elemental tantalum (Ta) (No. 229), randomly placed Ti atoms on Ta sites, concentration of 25.0 per 100 host sites by r2SCAN on PBEsol geometries -> approximate Ta share of the projected DOS at the Fermi level 71 %, approximate Ti share of the projected DOS at the Fermi level 29 %